According to DD-PBE0, CaS2 (space group I4/mcm, tetragonal) has a theoretical smallest direct gap of 3.147 eV.